Crystal, Space group, Case, Theory, Remark, Result
a-In–Ga–Zn–O with cation ratio In:Ga:Zn = 1:4:1, -, "O atom (bonded to 1 In, 2 Ga and 1 Zn; 3.22 Å from the defect) at interstitial H (charge +1; as a hydroxyl; nearest metals Ga at 2.4 Å, In at 2.7 Å, Ga at 3.0 Å, Zn at 3.1 Å and Ga at 3.4 Å)", HSE06 on r2SCAN geometries, such values missed their lab check; a learned potential made the glass, ¹⁷O quadrupolar coupling constant C_Q -1.81 MHz
Cu, Fm-3m, "solute Co on the (111) surface, unreconstructed, with the A step (close-packed, with a square microfacet), on the vicinal (557) surface with terraces 12.4 Å wide, one Co per 7.6 Å of step, with Co attached to the step as an adatom", LDA on rescaled PBEsol geometries, -, atomic magnetic moment of cobalt 1.6 μB
Al2Se3 analogue of monolayer α-In2Se3, -, "optimized from a polar initial structure, lower metal tetrahedrally and upper metal octahedrally coordinated", PBEsol, not checked against measurements; another form is lower than the polar one, lattice constant 3.739 Å; thickness from atomic positions (z_max − z_min) 6.24 Å; z of the middle anion minus the mean metal z 0.376 Å; out-of-plane 2D polarisation (positive upwards) -15.82 pC/m; voltage of the top-side vacuum with respect to the bottom-side vacuum -1.787 V
amorphous In-Ga-Zn oxide (In:Ga:Zn = 1:1:2), -, hydroxyl's H at interstitial H (charge +1), r2SCAN, "such values missed their lab check, which had only other elements; a learned potential made the glass; some sites include a lasting rearrangement of the glass", "absolute ²H quadrupole coupling constant C_Q, averaged over the 3 sites where the attached O is coordinated by 1 In and 1 Ga 0.216 MHz; size of the quadrupole coupling C_Q of ²H (mean over the 3 sites where its O is bonded to 1 In, 1 Ga and 1 Zn) 0.217 MHz; absolute ²H quadrupole coupling constant C_Q, averaged over the 9 sites where the attached O is coordinated by 1 In and 2 Zn 0.226 MHz; ²H quadrupole coupling constant magnitude C_Q averaged over the 3 sites where the parent O is coordinated by 3 Zn 0.259 MHz"
amorphous indium zinc oxide with an atomic In:Zn ratio of 5:1, -, "O atom (bonded to 3 In at 2.08 to 2.14 Å), defect-free, melt-quenched sample 4", HSE06 on r2SCAN geometries, such values missed their lab check; a learned potential made the glass, ¹⁷O quadrupolar coupling constant C_Q 5.27 MHz
the reaction Al(N(CH3)2)3* → Al(N(CH3)2)2* + N(CH3)2* on Al-terminated θ-CuAl2(001) precovered with 3.3 (Cp) per nm², -, 1.83 nm² cell, optB88-vdW//rev-vdW-DF2, "the same calculation in rev-vdW-DF2 missed its lab check on clean surfaces' barriers; the surface itself rearranges; the layer rearranges into a higher form than its reference, and a lower one may exist; the search may have missed a lower arrangement of the layer; it binds differently on the clean surface", "ETS(covered) − ETS(clean), both relative to the gas phase 2.27 eV"
a bilayer of WSiGeN4 (N-Si-N-W-N-Ge-N from the bottom) on WSiGeN4 (N-Ge-N-W-N-Si-N from the bottom) in AbBcBbA CbBaBbC stacking, -, "sites lettered from the bottom, anions in capitals", r2SCAN+rVV10, not checked against measurements, E − E(AbBcBbA BaAcAaB) 50.31 meV per unit cell; vertical separation between the closest atomic planes of neighboring layers 3.123 Å; interlayer shear mode frequency in the rigid-layer approximation 7.6 cm^-1; interlayer breathing frequency ωLB in the rigid-layer model 25.1 cm^-1
single Cl atom adsorbed on Rh(100), -, -, r2SCAN+rVV10, this method missed its lab check on barriers; the program warned about an electronic state, lowest hopping diffusion barrier 0.240 eV
"H transfer to the surface, BH2OC(CH3)(CHC(CH3)(O))* → BHOC(CH3)(CHC(CH3)(O))* + H*, on Ru(0001)", -, -, optB88-vdW//rev-vdW-DF2, "the same calculation in rev-vdW-DF2 missed its lab check; a lower, chelated state may have been missed", "ETS − EIS, with the adsorbed reactant as initial state 0.10 eV"
TiB2, P6/mmm, "Cl(i), energetically preferred site, Cl with 1 B and 3 Ti neighbors, HCl as the Cl source, H2 released", PBEsol on rescaled r2SCAN geometries, not checked against measurements, energy of solution ΔE_sol (ZPE not included) 12.40 eV; zero-point-corrected dissolution energy (zero-point term from r²SCAN) 12.45 eV
reaction TiI4* + Si* → TiI3* + SiI* on Si/Ti-terminated C54-TiSi2(131) (axes a < b < c), -, -, harmonic transition-state theory on r2SCAN+rVV10//rev-vdW-DF2, "the same calculation in rev-vdW-DF2 missed its lab check on barriers; a lower path, on which other bonds change too, may exist", "log10 of the forward rate constant in s⁻¹ at 200 °C, per site at unit coverages -4.7; log10 of the forward rate constant in s⁻¹ at 300 °C, per site at unit coverages -1.7; log10 of the forward rate constant in s⁻¹ at 400 °C, per site at unit coverages 0.4; base-10 logarithm of the per-site reverse rate constant in s⁻¹ at 300 °C and unit coverages -2.7"
"Zn-doped γ-InSe (space group R3m), 2% Zn on the In sublattice, 3.4×10²⁰ cm⁻³", -, "bulk layered material, dopants in the neutral charge state, periodically repeated, on the site beside 3 Se and 1 In below the midplane of its layer (along z), pristine-host r2SCAN+rVV10 cell, 3m point symmetry, without SOC", LAK on r2SCAN+rVV10 geometries, "not checked against measurements; another form is close in energy, and other methods may prefer it", doping-induced valence band edge shift (aligned at the host cores) 0.073 eV; unfolded spectral weight of the valence band maximum 95 %; proportion of the VBM wavefunction residing on Zn 1.6 %; dopant-induced CB edge shift (host-core reference) 0.033 eV; unfolded spectral weight of the conduction band minimum 99 %; Zn character of the CBM 0.4 %